Within GGA-PBEsol, Tl4Cr2F2I5Cl (space group C2/m) is found to have an alloy formation enthalpy from the Immm parent compounds Tl2CrFCl3 and Tl2CrFI3 of 5.623 meV atom⁻¹, a Poisson's ratio (Voigt–Reuss–Hill average) of 0.378, a longitudinal wave speed c_L in a polycrystal of 2.390 km s⁻¹, a polycrystalline transverse sound velocity of 1.059 km s⁻¹ and a Debye temperature from elastic constants of 116.6 K.